First-principles data

r2SCAN+rVV10 predicts that RuCp2 adsorbed on Mo(110), with half a layer of O in threefold hollows (2×1) (coverage 0.89 per nm², intact) has a Bader net charge on the adsorbed molecule or its fragments of 0.09 e and a ΔΦ_ads of -0.80 eV.
r2SCAN+rVV10 gives ClF3 adsorbed on Ru(0001)-(2×2)-O with 0.25 ML O in hcp hollows (molecular adsorption, coverage 0.99 nm⁻²) (remark: partly dissociated, with a bond stretched by over 18%; at best metastable, as a reacted form is lower in r2SCAN+rVV10) a Bader net charge on the adsorbed molecule or its fragments of -0.29 e and a ΔΦ_ads of 0.35 eV.